compound  symmetry  method  average electron effective mass [m0]
monoclinic Ba3H2As4O14  C2/c  r²SCAN  0.53
CuTa2O6  Immm  r²SCAN  1.60
monoclinic Pb3VBr2Cl6  C2/m  r2SCAN+U+rVV10  1.10
orthorhombic CuMg3O4  Cmmm  r²SCAN  1.90
triclinic KY2CuBr8  P-1  r2SCAN+rVV10  1.50
Ba8V7O22  C2/m  r2SCAN+U  9.10
TbYSi2O7  C2  r²SCAN  0.55
AgAuF6  P312  r²SCAN  1.60
trigonal DyHoCBr2  P3m1  r2SCAN+rVV10  0.48
triclinic C14H12O5S  P-1  r2SCAN+rVV10  20.00
orthorhombic YSe2  Immm  r2SCAN+rVV10  0.38
triclinic BaCoRuO5  P-1  r2SCAN+U  1.30
hexagonal CsK4AgP2  P6_3/mmc  r2SCAN+rVV10  0.27
triclinic LiSeBr4  P-1  r2SCAN+rVV10  0.53
Pb2IrBr8  P-1  r2SCAN+rVV10  2.60
Cs2Mg2Te3  C2/m  r2SCAN+rVV10  0.28
monoclinic Na2Rh2GeO6  C2/m  r²SCAN  2.50
C10H24N2O2  P21  r2SCAN+rVV10  2.20
Tl3NdTm2Se6  C2/m  r2SCAN+rVV10  0.76
tetragonal BaSeO4  I4_1/a  r²SCAN  0.54
orthorhombic RbBe2AsH2  Cmcm  r²SCAN  0.59
orthorhombic LiCuZrSeS2  Cmcm  r²SCAN  0.76
Sr2GdRuO6  I4/m  r²SCAN  0.70
tetragonal Rb2TaCl6  I4/mmm  r2SCAN+rVV10  1.80